Computed values

MgLaAg2Zn2 intermetallic [P-3m1]
functional: rev-vdW-DF2
E_form: -0.28 eV atom⁻¹

titanium aluminum arsenide (Ti6Al2As) [P-62m]
functional: DFT-LDA
remark: doubtful: it includes the strain energy of another functional's geometry
E_form: -0.47 eV atom⁻¹

Ba2Fe2Rh2SbAs3 [C2]
functional: MS-B86bl
E_form: -0.61 eV atom⁻¹

Ti5Pt3 [Cmmm]
functional: r2SCAN+SOC
E_form: -0.77 eV atom⁻¹